Calculated properties

compound & case & method & remark & ligand uptake energy (negative = exothermic) [eV] \\
\hline
NiCl$_2$(10$\bar{1}$4) plus one NiCl$_2$ unit & reaction Ni* + Cl* + H(Me2amd)(g) → Ni(Me2amd)* + HCl(g) (Me2amd = N,N'-dimethylacetamidinate) at the added Ni atom (originally bonded to 4 Cl), 1.44 nm² cell & r²SCAN+rVV10 & not checked against measurements & -0.78 \\
chlorinated m-HfO$_2$($\bar{1}$11) with 9.2 Cl/nm² & reaction Hf(CH3COO)* + Cl* + CH3COOH(g) → Hf(CH3COO)2* + HCl(g) at a top Hf atom (originally bonded to 4 O and 3 Cl), 1.31 nm² cell & ωB97M-V//r²SCAN+rVV10 & not checked against measurements; includes the strain of a crowded layer; may include a rearrangement of the surface & -0.78 \\
NiF$_2$(110) slab & reaction Ni(C2H5)* + F* + Zn(C2H5)2(g) → Ni(C2H5)2* + ZnF(C2H5)(g) at a top Ni atom (originally bonded to 5 F), 1.20 nm² cell & r²SCAN+rVV10 & not checked against measurements; electrons also move or pair & 1.15 \\
SrF$_2$(111) slab & reaction Sr* + F* + iPrOH(g) → Sr(OiPr)* + HF(g) at a top Sr atom (originally bonded to 7 F), 1.29 nm² cell & rev-vdW-DF2//r²SCAN+rVV10 & not checked against measurements & 0.70 \\
fluorinated m-HfO$_2$($\bar{1}$11), F areal density 18.3 × 10¹⁴ cm⁻² & reaction Hf(CO)* + CO(g) → Hf(CO)2* at a top Hf atom (originally bonded to 6 F; already out on the surface, 6.3 Å from its lattice site), in a rebuilt form of the surface, 1.31 nm² cell & ωB97M-V//r²SCAN+rVV10 & not checked against measurements; a state may be metastable; the surface has many rebuilt forms, and lower ones may exist; the surface is metastable, as it has a lower form & -0.33 \\
CoCl2(10-14) with one added CoCl2 unit & reaction Co(N2H4)* + N2H4(g) → Co(N2H4)2* at the added Co atom (originally bonded to 4 Cl), 1.49 nm² cell & RPBE//r²SCAN+rVV10 & not checked against measurements; its electronic state is in doubt & -0.49 \\
β-ZrF$_4$(100) with one ZrF$_4$ adunit & reaction Zr* + CH3CN(g) → Zr(CH3CN)* at the added Zr atom (originally bonded to 6 F), 1.54 nm² cell & rev-vdW-DF2//r²SCAN+rVV10 & not checked against measurements & -1.41 \\
bare bixbyite Y2O3(111) & reaction Y(tfac)2* + Htfac(g) → Y(tfac)3* + H* (on O) (tfac = trifluoroacetylacetonate) at a top Y atom (originally bonded to 5 O), 1.94 nm² cell & RPBE//r²SCAN+rVV10 & not checked against measurements; a state may be metastable & -0.24 \\
YF$_3$(010) slab & reaction Y(Me2amd)2* + F* + H(Me2amd)(g) → Y(Me2amd)3* + HF(g) (Me2amd = N,N'-dimethylacetamidinate) at a top Y atom (originally bonded to 8 F), 1.66 nm² cell & ωB97M-V//r²SCAN+rVV10 & not checked against measurements; a state may be metastable & 2.55 \\
5-fold site on the GaF$_3$(01$\bar{1}$2) surface & reaction Ga(CF3COO)* + F* + CF3COOH(g) → Ga(CF3COO)2* + HF(g) at a top Ga atom (originally bonded to 5 F), 2.01 nm² cell & rev-vdW-DF2//r²SCAN+rVV10 & not checked against measurements; a state may be metastable & 0.01 \\
HfF$_4$($\bar{1}$11) slab & reaction Hf(C2H5)2* + F* + C2H6(g) → Hf(C2H5)3* + HF(g) at a top Hf atom (originally bonded to 6 F), 1.78 nm² cell & ωB97M-V//r²SCAN+rVV10 & not checked against measurements & 3.22 \\
fluorinated α-Al$_2$O$_3$(0001) with 10.2×10¹⁴ F/cm² & reaction Al* + F* + Si(CH3)3(OCH3)(g) → Al(OCH3)* + SiF(CH3)3(g) at a top Al atom (originally bonded to 3 F and 3 O), in a rebuilt form of the surface, 1.37 nm² cell & rev-vdW-DF2//r²SCAN+rVV10 & not checked against measurements; the surface has many rebuilt forms, and lower ones may exist & -0.99 \\
non-crystalline HfOF$_2$ & reaction Hf* + F* + Hacac(g) → Hf(acac)* + HF(g) at a top Hf atom (originally bonded to 6 F), 1.39 nm² cell & rev-vdW-DF2//r²SCAN+rVV10 & not checked against measurements; one site of one small amorphous model & -0.48 \\
MnCl$_2$(10$\bar{1}$4) slab & reaction Mn* + Cl* + CF3COOH(g) → Mn(CF3COO)* + HCl(g) at a top Mn atom (originally bonded to 5 Cl), 1.58 nm² cell & rev-vdW-DF2//r²SCAN+rVV10 & not checked against measurements & 0.18 \\
CdF$_2$(111) slab & reaction Cd(HCOO)* + F* + HCOOH(g) → Cd(HCOO)2* + HF(g) at a top Cd atom (originally bonded to 7 F), 1.50 nm² cell & r²SCAN+rVV10 & not checked against measurements; a state may be metastable & -0.28 \\
MgF$_2$(110) slab & reaction Mg* + F* + Hdmae(g) → Mg(dmae)* + HF(g) (dmae = 2-dimethylaminoethoxide) at a top Mg atom (originally bonded to 5 F), 1.58 nm² cell & HSE06-D3(BJ)//r²SCAN+rVV10 & not checked against measurements & -0.60 \\
β-PbF$_2$ (111) surface & reaction Pb* + F* + Ga(NMe2)3(g) → Pb(NMe2)* + GaF(NMe2)2(g) at a top Pb atom (originally bonded to 7 F), 1.35 nm² cell & r²SCAN+rVV10 & not checked against measurements; may include a rearrangement of the surface & 0.76 \\
adatom-bearing Fe(110) & reaction Fe* + CH3COOH(g) → Fe(CH3COO)* + 0.5 H2(g) at the added Fe atom (originally bonded to 4 Fe), 1.44 nm² cell & r²SCAN+rVV10 & not checked against measurements; a state may be metastable & -2.13 \\
HfF$_4$(100) slab & reaction Hf* + DME(g) → Hf(DME)* (DME = 1,2-dimethoxyethane) at a top Hf atom (originally bonded to 6 F), 1.52 nm² cell & r²SCAN+rVV10 & not checked against measurements & -2.08 \\
5-fold site on the CrF$_3$(01$\bar{1}$2) surface & reaction Cr(hfac)2* + F* + Hhfac(g) → Cr(hfac)3* + HF(g) at a top Cr atom (originally bonded to 5 F), 1.27 nm² cell & rev-vdW-DF2//r²SCAN+rVV10 & not checked against measurements; a state may be metastable; crowded by its periodic images; its electronic state is in doubt & 1.36 \\
AlF$_3$/α-AlF$_3$(01$\bar{1}$2) with one AlF$_3$ unit added & reaction Al(dmae)* + F* + Hdmae(g) → Al(dmae)2* + HF(g) (dmae = 2-dimethylaminoethoxide) at the added Al atom (originally bonded to 5 F), 1.92 nm² cell & HSE06-D3(BJ)//r²SCAN+rVV10 & not checked against measurements & -0.51 \\
CoF$_2$(110) slab & reaction Co* + F* + Hhfac(g) → Co(hfac)* + HF(g) at a top Co atom (originally bonded to 5 F), 1.25 nm² cell & r²SCAN+rVV10 & not checked against measurements & -0.91 \\